Simulation summary

Q: What does r2SCAN-D4//ωB97X-D3(BJ) give for gaseous Hf(NCO)2 (name: bis(isocyanato)hafnium)?
A: The electronic energy of the triplet relative to the singlet is 0.27 eV.

Q: What does r2SCAN-D4//ωB97X-D3(BJ) give for gaseous Hf(EtCp)⁺ (singlet, cation of: (ethylcyclopentadienyl)hafnium) (remark: a ground state's spin is unsure)?
A: The electronic energy of the triplet relative to the singlet is -0.08 eV.

Task: estimate the PBE0-D3(BJ)//ωB97X-D3(BJ) result for gaseous LaCl (name: lanthanum monochloride) (remark: a ground state's spin is unsure).
Answer: electronic energy of the triplet relative to the singlet 0.00 eV

Q: What does r2SCAN-D4//ωB97X-D3(BJ) give for gaseous HfEt⁺ (singlet, rearranged, cation of: ethylhafnium)?
A: The electronic energy of the triplet relative to the singlet is 0.08 eV.